DFT results

Formula	Space group	Case	Method	Remark	Work function [eV]
tetragonal AuHfPd<sub>2</sub> (110) surface	P4/mmm, No. 123	9.7 Å slab	HSE12s	-	4.48
C<sub>2</sub>Ta<sub>2</sub>V	-	(11-20) thin film, roughly 9 angstroms thick, using the ordered phase's crystallographic axes, outermost tantalum atoms replaced by niobium	r²SCAN	doubtful: the cells may be in different spin or electronic states, so their differences needn't come from the stated change	3.62
La3Ni	Pnma	(100) surface, 3.5 Å film	AM05	-	1.91
monoclinic Au<sub>5</sub>Ta (110) surface	C2/m, No. 12	11.1 Å slab	r2SCAN+D3(BJ)-ATM	-	4.97
tetragonal SnTe<sub>3</sub> (100) surface	P4/nmm, No. 129	4.4 Å slab	r²SCAN	doubtful	4.04
CuGaMn	-	(11-20) thin film, ~8 Å thick, outermost Cu replaced by Ni	GGA-PBEsol	-	4.64
tetragonal Nb<sub>5</sub>Se<sub>4</sub> (001) surface	I4/m, No. 87	6.8 Å slab	DFT-LDA	-	4.28
tetragonal MgSc<sub>4</sub>Y (101) surface	P4/mmm, No. 123	9.6 Å slab	r²SCAN	-	3.13
tetragonal FS<sub>2</sub>SnSr (100) surface	P4/nmm, No. 129	3.9 Å slab	HSE	-	5.09
NbSn	Cmcm	(001) surface, 4.4 Å film	r2SCAN+D3(BJ)	-	4.13
orthorhombic Ag<sub>3</sub>F<sub>2</sub>Se (010) surface	Immm, No. 71	5.2 Å slab	r²SCAN	doubtful	5.33
rhombohedral Co<sub>4</sub>Ga<sub>3</sub>Zn (11-20) surface	R-3m, No. 166	8.0 Å slab	HSE	doubtful: the cells may be in different spin or electronic states, so their differences needn't come from the stated change	4.65